When the zirconium-yttrium pair (Zr_Al–Y_Al) in w-AlN (charge 0, spin 1/2, about Cs symmetry, nucleus: N with 3 Al at 1.88 to 1.90 Å, 1 Zr at 2.15 Å and 1 Y at 2.93 Å, 2.15 Å from the atom with the most spin) is calculated with PBEsol on HSE06 geometries, the isotropic ¹⁴N hyperfine coupling a is -1.44 MHz, the axial ¹⁴N hyperfine coupling b (A∥ = a + 2b) is 2.00 MHz, the quadrupole coupling eQVzz/h of ¹⁴N is -0.79 MHz and the net spin on the atom (in its Voronoi cell) is 0.063 electrons.

We ran r²SCAN+rVV10//rev-vdW-DF2 on CHC* → C2* + H* on the Mo/Si-terminated (110) surface of tetragonal MoSi₂ (remark: the same calculation in rev-vdW-DF2 missed its lab check) and found that its activation barrier from the adsorbed reactant is 1.09 eV.

When the ligand transfer F* + SiCl2(CH3)2 → Cl* + SiFCl(CH3)2, which hands Cl to a top Sc atom (originally bonded to 6 F) on hexacoordinate site on the (100) face of ScF₃ (periodic surface cell, 1.62 nm² in area) is calculated with r²SCAN+rVV10 (remark: not checked against measurements), the energy of the most strongly bound state found (relative to the separated reactants) is -1.55 eV.

When an O atom (bonded to 3 In and 1 Ga; 3.79 Å from the defect) at interstitial H (charge -1; as a hydroxyl; nearest metals Ga at 2.3 Å, Ga at 2.4 Å, In at 2.8 Å, In at 3.0 Å and In at 3.1 Å) in amorphous indium-gallium oxide (3:1 In:Ga) is calculated with r2SCAN meta-GGA (remark: such values missed their lab check; a learned potential made the glass; it may ionize in a larger cell; metals trap two of the electrons, and in HSE06 such forms are almost never as stable as charge +1), the quadrupole coupling C_Q of ¹⁷O is -3.22 MHz and the field-gradient asymmetry η is 0.78.